{"formula": "Hg2SnSiAs4", "sg": "I-4", "case": "(100) surface, 12.0 Å film", "xc": "HISS", "theoretical band gap [eV]": 1.33}
{"formula": "Zr10Ga3Sb3", "sg": "P-62m", "case": "neutral Ga vacancy, 32-atom cell, from the pure elements", "xc": "BLYP", "remark": "doubtful: it includes the strain energy of another functional's geometry", "formation energy E_f [eV]": 2.77}
{"formula": "ZrSnS3Se", "sg": "P3m1", "case": "Pb substituting for Sn (site 1 of 2), 1 in 6", "xc": "LDA", "theoretical ε(lowest unoccupied) − ε(highest occupied) [eV]": 0.169}
{"formula": "Ge1 Si5 (010) surface", "sg": "#11", "case": "7.7 Å film with H-terminated surfaces", "xc": "LDA", "electron affinity (EA) [eV]": 3.67}